When ordered DyTa0.5Nb0.5O4 [P2] is calculated with PBEsol (remark: doubtful: the cells may be in different spin or electronic states, so their differences needn't come from the stated change), the mixing energy relative to DyTaO4 and DyNbO4 in the P2/c structure is 1.475 meV/atom.